Computed values

Sc2TiPt9 (P4/mmm) was studied in DFT (r2SCAN) (remark: metallic, and in good metals electrons carry most of the heat), where its bulk-to-shear modulus ratio equals 2.23, its P-wave velocity VP equals 4.68 km s⁻¹, its transverse speed of sound equals 2.48 km s⁻¹, its mean acoustic wave velocity equals 2.77 km s⁻¹, its Debye temperature equals 331 K and its minimum lattice thermal conductivity equals 0.86 W/(m·K).

Sr3Be2O5 (strontium beryllium oxide) (P21/c) was studied in DFT (r2SCAN), where its bulk-to-shear modulus ratio equals 1.50, its P-wave velocity VP equals 5.67 km s⁻¹, its transverse speed of sound equals 3.37 km s⁻¹, its mean acoustic wave velocity equals 3.73 km s⁻¹, its Debye temperature equals 462 K and its minimum lattice thermal conductivity equals 1.2 W/(m·K).

Y2TeS (R3m) was studied in r²SCAN+rVV10 (remark: metallic, and in good metals electrons carry most of the heat), where its bulk-to-shear modulus ratio equals 1.62, its P-wave velocity VP equals 5.14 km s⁻¹, its transverse speed of sound equals 2.99 km s⁻¹, its mean acoustic wave velocity equals 3.32 km s⁻¹, its Debye temperature equals 339 K and its minimum lattice thermal conductivity equals 0.73 W/(m·K).

Within DFT (r2SCAN), Sc3Ag (Immm) (remark: metallic, and in good metals electrons carry most of the heat) is found to have a bulk-to-shear modulus ratio of 1.75, a P-wave velocity VP of 5.07 km s⁻¹, a transverse speed of sound of 2.89 km s⁻¹, a mean acoustic wave velocity of 3.21 km s⁻¹, a Debye temperature of 340 K and a minimum lattice thermal conductivity of 0.76 W/(m·K).

BiNb3(PO4)6 (R3) was studied in DFT (r2SCAN), where its bulk-to-shear modulus ratio equals 1.69, its P-wave velocity VP equals 5.32 km s⁻¹, its transverse speed of sound equals 3.06 km s⁻¹, its mean acoustic wave velocity equals 3.40 km s⁻¹, its Debye temperature equals 413 K and its minimum lattice thermal conductivity equals 1.1 W/(m·K).

Within DFT (r2SCAN), LaY2Pt2AgIn3 (Amm2) (remark: metallic, and in good metals electrons carry most of the heat) is found to have a bulk-to-shear modulus ratio of 2.35, a P-wave velocity VP of 3.93 km s⁻¹, a transverse speed of sound of 2.05 km s⁻¹, a mean acoustic wave velocity of 2.29 km s⁻¹, a Debye temperature of 240 K and a minimum lattice thermal conductivity of 0.55 W/(m·K).

Within DFT (r2SCAN), La3Pd4Cu2 intermetallic (C2/m) (remark: metallic, and in good metals electrons carry most of the heat) is found to have a bulk-to-shear modulus ratio of 4.78, a P-wave velocity VP of 3.64 km s⁻¹, a transverse speed of sound of 1.47 km s⁻¹, a mean acoustic wave velocity of 1.67 km s⁻¹, a Debye temperature of 177 K and a minimum lattice thermal conductivity of 0.47 W/(m·K).

Within DFT (r2SCAN), Y3Zn8 intermetallic (Immm) (remark: metallic, and in good metals electrons carry most of the heat) is found to have a bulk-to-shear modulus ratio of 2.13, a P-wave velocity VP of 4.47 km s⁻¹, a transverse speed of sound of 2.40 km s⁻¹, a mean acoustic wave velocity of 2.68 km s⁻¹, a Debye temperature of 300 K and a minimum lattice thermal conductivity of 0.73 W/(m·K).

C6H13Cl2Fe2NO11 (Cc) was studied in r²SCAN+U+rVV10, where its bulk-to-shear modulus ratio equals 2.66, its P-wave velocity VP equals 3.91 km s⁻¹, its transverse speed of sound equals 1.95 km s⁻¹, its mean acoustic wave velocity equals 2.19 km s⁻¹, its Debye temperature equals 292 K and its minimum lattice thermal conductivity equals 0.87 W/(m·K).

C15H13Br2MnN3 (P-1) was studied in r²SCAN+rVV10, where its bulk-to-shear modulus ratio equals 2.65, its P-wave velocity VP equals 3.19 km s⁻¹, its transverse speed of sound equals 1.60 km s⁻¹, its mean acoustic wave velocity equals 1.79 km s⁻¹, its Debye temperature equals 240 K and its minimum lattice thermal conductivity equals 0.72 W/(m·K).

CaLa5Y6 (C2/m) was studied in DFT (r2SCAN) (remark: metallic, and in good metals electrons carry most of the heat), where its bulk-to-shear modulus ratio equals 1.55, its P-wave velocity VP equals 3.38 km s⁻¹, its transverse speed of sound equals 1.99 km s⁻¹, its mean acoustic wave velocity equals 2.21 km s⁻¹, its Debye temperature equals 199 K and its minimum lattice thermal conductivity equals 0.38 W/(m·K).

Within DFT (r2SCAN), SrLaGa4 intermetallic (Immm) (remark: metallic, and in good metals electrons carry most of the heat) is found to have a bulk-to-shear modulus ratio of 1.27, a P-wave velocity VP of 4.66 km s⁻¹, a transverse speed of sound of 2.88 km s⁻¹, a mean acoustic wave velocity of 3.18 km s⁻¹, a Debye temperature of 325 K and a minimum lattice thermal conductivity of 0.68 W/(m·K).

BaMn2F6 (P-31m) was studied in r²SCAN+U, where its bulk-to-shear modulus ratio equals 3.20, its P-wave velocity VP equals 4.58 km s⁻¹, its transverse speed of sound equals 2.15 km s⁻¹, its mean acoustic wave velocity equals 2.42 km s⁻¹, its Debye temperature equals 282 K and its minimum lattice thermal conductivity equals 0.76 W/(m·K).

Sr3SmRhO6 (strontium samarium rhodium oxide) (R-3c) was studied in DFT (r2SCAN), where its bulk-to-shear modulus ratio equals 1.85, its P-wave velocity VP equals 5.59 km s⁻¹, its transverse speed of sound equals 3.14 km s⁻¹, its mean acoustic wave velocity equals 3.49 km s⁻¹, its Debye temperature equals 426 K and its minimum lattice thermal conductivity equals 1.1 W/(m·K).

Within r²SCAN+rVV10, AgBi2Se4 (silver bismuth selenide) (C2/m) (remark: metallic, and in good metals electrons carry most of the heat) is found to have a bulk-to-shear modulus ratio of 3.87, a P-wave velocity VP of 2.68 km s⁻¹, a transverse speed of sound of 1.18 km s⁻¹, a mean acoustic wave velocity of 1.33 km s⁻¹, a Debye temperature of 131 K and a minimum lattice thermal conductivity of 0.31 W/(m·K).

Mn2Fe3V(PO4)6 (R3) was studied in r²SCAN+U, where its bulk-to-shear modulus ratio equals 2.38, its P-wave velocity VP equals 7.92 km s⁻¹, its transverse speed of sound equals 4.11 km s⁻¹, its mean acoustic wave velocity equals 4.60 km s⁻¹, its Debye temperature equals 594 K and its minimum lattice thermal conductivity equals 1.7 W/(m·K).

Within DFT (r2SCAN), BaSr(SeO4)2 (R-3) is found to have a bulk-to-shear modulus ratio of 2.32, a P-wave velocity VP of 3.99 km s⁻¹, a transverse speed of sound of 2.09 km s⁻¹, a mean acoustic wave velocity of 2.33 km s⁻¹, a Debye temperature of 277 K and a minimum lattice thermal conductivity of 0.72 W/(m·K).

Within DFT (r2SCAN), Sc2Ag3Sn3 intermetallic (Pmmm) (remark: metallic, and in good metals electrons carry most of the heat) is found to have a bulk-to-shear modulus ratio of 2.52, a P-wave velocity VP of 4.01 km s⁻¹, a transverse speed of sound of 2.04 km s⁻¹, a mean acoustic wave velocity of 2.29 km s⁻¹, a Debye temperature of 249 K and a minimum lattice thermal conductivity of 0.60 W/(m·K).

V6CrNi intermetallic (Cmmm) was studied in DFT (r2SCAN) (remark: metallic, and in good metals electrons carry most of the heat), where its bulk-to-shear modulus ratio equals 3.46, its P-wave velocity VP equals 6.33 km s⁻¹, its transverse speed of sound equals 2.89 km s⁻¹, its mean acoustic wave velocity equals 3.26 km s⁻¹, its Debye temperature equals 418 K and its minimum lattice thermal conductivity equals 1.2 W/(m·K).

Within DFT (r2SCAN), Sc4PdGa12 (Im-3m) (remark: metallic, and in good metals electrons carry most of the heat) is found to have a bulk-to-shear modulus ratio of 1.76, a P-wave velocity VP of 5.06 km s⁻¹, a transverse speed of sound of 2.88 km s⁻¹, a mean acoustic wave velocity of 3.20 km s⁻¹, a Debye temperature of 370 K and a minimum lattice thermal conductivity of 0.91 W/(m·K).

Within DFT (r2SCAN), CaAlGe2 (calcium aluminum germanide) (P-3m1) (remark: metallic, and in good metals electrons carry most of the heat) is found to have a bulk-to-shear modulus ratio of 1.47, a P-wave velocity VP of 5.36 km s⁻¹, a transverse speed of sound of 3.20 km s⁻¹, a mean acoustic wave velocity of 3.54 km s⁻¹, a Debye temperature of 376 K and a minimum lattice thermal conductivity of 0.83 W/(m·K).

BiNbSe2 (bismuth niobium selenide) (R-3m) was studied in DFT (r2SCAN) (remark: metallic, and in good metals electrons carry most of the heat), where its bulk-to-shear modulus ratio equals 3.87, its P-wave velocity VP equals 3.39 km s⁻¹, its transverse speed of sound equals 1.48 km s⁻¹, its mean acoustic wave velocity equals 1.68 km s⁻¹, its Debye temperature equals 172 K and its minimum lattice thermal conductivity equals 0.42 W/(m·K).

Within DFT (r2SCAN), Ca2LaAg2Al7 intermetallic (R-3m) (remark: metallic, and in good metals electrons carry most of the heat) is found to have a bulk-to-shear modulus ratio of 1.50, a P-wave velocity VP of 5.75 km s⁻¹, a transverse speed of sound of 3.41 km s⁻¹, a mean acoustic wave velocity of 3.78 km s⁻¹, a Debye temperature of 411 K and a minimum lattice thermal conductivity of 0.93 W/(m·K).

Ba4Tb2Cd3S10 (Cmc21) was studied in r²SCAN+rVV10, where its bulk-to-shear modulus ratio equals 2.11, its P-wave velocity VP equals 4.09 km s⁻¹, its transverse speed of sound equals 2.21 km s⁻¹, its mean acoustic wave velocity equals 2.46 km s⁻¹, its Debye temperature equals 247 K and its minimum lattice thermal conductivity equals 0.54 W/(m·K).

Within DFT (r2SCAN), MgZn4Ge (magnesium zinc germanide) (F-43m) (remark: metallic, and in good metals electrons carry most of the heat) is found to have a bulk-to-shear modulus ratio of 6.55, a P-wave velocity VP of 3.85 km s⁻¹, a transverse speed of sound of 1.37 km s⁻¹, a mean acoustic wave velocity of 1.56 km s⁻¹, a Debye temperature of 183 K and a minimum lattice thermal conductivity of 0.57 W/(m·K).

Within DFT (r2SCAN), Sc2CBi (P63/mmc) (remark: metallic, and in good metals electrons carry most of the heat) is found to have a bulk-to-shear modulus ratio of 1.78, a P-wave velocity VP of 4.97 km s⁻¹, a transverse speed of sound of 2.82 km s⁻¹, a mean acoustic wave velocity of 3.13 km s⁻¹, a Debye temperature of 351 K and a minimum lattice thermal conductivity of 0.83 W/(m·K).

La2Ir4CuGe3 (lanthanum iridium copper germanide) (P-4m2) was studied in DFT (r2SCAN) (remark: metallic, and in good metals electrons carry most of the heat), where its bulk-to-shear modulus ratio equals 3.10, its P-wave velocity VP equals 4.39 km s⁻¹, its transverse speed of sound equals 2.08 km s⁻¹, its mean acoustic wave velocity equals 2.34 km s⁻¹, its Debye temperature equals 264 K and its minimum lattice thermal conductivity equals 0.68 W/(m·K).

Within DFT (r2SCAN), CaY3Au4 intermetallic (R-3m) (remark: metallic, and in good metals electrons carry most of the heat) is found to have a bulk-to-shear modulus ratio of 2.78, a P-wave velocity VP of 3.54 km s⁻¹, a transverse speed of sound of 1.74 km s⁻¹, a mean acoustic wave velocity of 1.96 km s⁻¹, a Debye temperature of 205 K and a minimum lattice thermal conductivity of 0.48 W/(m·K).

Within DFT (r2SCAN), CuCdCr4Se8 (copper cadmium chromium selenide) (F-43m) (remark: metallic, and in good metals electrons carry most of the heat) is found to have a bulk-to-shear modulus ratio of 3.15, a P-wave velocity VP of 4.33 km s⁻¹, a transverse speed of sound of 2.05 km s⁻¹, a mean acoustic wave velocity of 2.30 km s⁻¹, a Debye temperature of 247 K and a minimum lattice thermal conductivity of 0.61 W/(m·K).

Within DFT (r2SCAN), V12Si3As (Pmmm) (remark: metallic, and in good metals electrons carry most of the heat) is found to have a bulk-to-shear modulus ratio of 2.48, a P-wave velocity VP of 7.17 km s⁻¹, a transverse speed of sound of 3.67 km s⁻¹, a mean acoustic wave velocity of 4.12 km s⁻¹, a Debye temperature of 523 K and a minimum lattice thermal conductivity of 1.5 W/(m·K).

Within DFT (r2SCAN), NaCaYH6 (sodium calcium yttrium hydride) (P-6) is found to have a bulk-to-shear modulus ratio of 1.30, a P-wave velocity VP of 6.21 km s⁻¹, a transverse speed of sound of 3.83 km s⁻¹, a mean acoustic wave velocity of 4.22 km s⁻¹, a Debye temperature of 560 K and a minimum lattice thermal conductivity of 1.5 W/(m·K).

Within r²SCAN+rVV10, Ca5Sb2As2 (Cmce) is found to have a bulk-to-shear modulus ratio of 2.02, a P-wave velocity VP of 4.46 km s⁻¹, a transverse speed of sound of 2.44 km s⁻¹, a mean acoustic wave velocity of 2.72 km s⁻¹, a Debye temperature of 268 K and a minimum lattice thermal conductivity of 0.57 W/(m·K).